DFT results

Calculations on Ba2ZnSi3 (space group Fmmm) with r²SCAN yield a net spin moment of 0.00 μB per atom.
With r²SCAN+U, we obtain for cubic perovskite RbMnF₃ a net spin moment of 0.00 μB per atom.
With r²SCAN, we obtain for CeTl (space group #63) a net spin moment of 0.00 μB per atom.
Calculations on TcO₃F (space group #14) with r²SCAN+rVV10 yield a net spin moment of 0.00 μB per atom.
With r²SCAN, we obtain for RbMn₃O₆ (space group #8) a net spin moment of 0.00 μB per atom.
Calculations on Sc₂Co₃Si₅ (space group #72) with r²SCAN (remark: the magnetic order is undecided) yield a net spin moment of 0.04 μB per atom.
Calculations on CeCu₂In (space group #225) with PBE yield a net spin moment of 0.00 μB per atom.
With r²SCAN, we obtain for NiSe (space group P4/nmm) a net spin moment of 0.00 μB per atom.
With r²SCAN+rVV10, we obtain for LiTi₂Cl₆ (space group #2) a net spin moment of 0.33 μB per atom.
Calculations on Hf₃MnIr₂ (space group #65) with r²SCAN yield a net spin moment of 0.00 μB per atom.
Calculations on Rb₂HgPdF₆ (space group #14) with r²SCAN yield a net spin moment of 0.00 μB per atom.
With r²SCAN, we obtain for TiCoH₄ (space group #141) a net spin moment of 0.00 μB per atom.
With r²SCAN+U, we obtain for NiAlCrO₄ (space group #74) a net spin moment of 0.00 μB per atom.
Calculations on GdS2 (space group P21/c) with PBE yield a net spin moment of 0.00 μB per atom.
With r²SCAN, we obtain for CsLiRe₂O₈ (space group #164) a net spin moment of 0.00 μB per atom.
Calculations on Cs2CdTcCl6 (space group Fm-3m) with r²SCAN+rVV10 yield a net spin moment of 0.00 μB per atom.
Calculations on TmPdH₃ (space group #221) with r²SCAN (remark: 4f moments left out) yield a net spin moment of 0.00 μB per atom.
With r²SCAN, we obtain for NaLaFe₂O₆ (space group #225) a net spin moment of 0.76 μB per atom.
With PBE, we obtain for KLaSe₂ (space group #166) a net spin moment of 0.00 μB per atom.
With r²SCAN+rVV10, we obtain for UAsN (space group #129) a net spin moment of 0.61 μB per atom.
With r²SCAN, we obtain for Li₅Mn₃P₄ (space group #50) a net spin moment of 0.00 μB per atom.
Calculations on Ca₃Sn₂ (space group #127) with r²SCAN yield a net spin moment of 0.10 μB per atom.
Calculations on BaTcCoAs₂ (space group #119) with PBEsol yield a net spin moment of 0.00 μB per atom.
With r²SCAN, we obtain for Na2ZnSi (space group Cmcm) a net spin moment of 0.00 μB per atom.
Calculations on Lu₂O₃ (space group #62) with r²SCAN+rVV10 yield a net spin moment of 0.00 μB per atom.
Calculations on KIrCd3 (space group Pm-3m) with PBE yield a net spin moment of 0.00 μB per atom.
Calculations on MnPtO₄ (space group #43) with r²SCAN+U yield a net spin moment of 0.00 μB per atom.
With r²SCANh, we obtain for Li₅Lu₅Mg₂O₁₂ (space group #51) a net spin moment of 0.00 μB per atom.
With r²SCAN, we obtain for HfAuAl (space group #160) a net spin moment of 0.00 μB per atom.
Calculations on LaCu₃Fe₄O₁₂ (space group #12) with HSE06 yield a net spin moment of 0.00 μB per atom.
With r²SCAN, we obtain for VMnP2 (space group Pmc21) (remark: the magnetic order is undecided) a net spin moment of 0.47 μB per atom.
With r²SCAN, we obtain for Rb2NaIrF6 (space group Fm-3m) a net spin moment of 0.00 μB per atom.